ωB97X-D3(BJ) run on the transition state of the gas-phase ligand exchange HfH3F + SiH4 → HfH4 + SiH3F, singlet path finished: length of the Hf-F bond being cleaved = 2.12 Å, Hf–F Mayer BO (bond being broken) = 0.43, length of the Si-H bond being cleaved = 1.73 Å, Si–H Mayer BO (bond being broken) = 0.47, forming Hf–H bond length = 1.94 Å, Mayer bond order of the developing hafnium–hydrogen bond = 0.48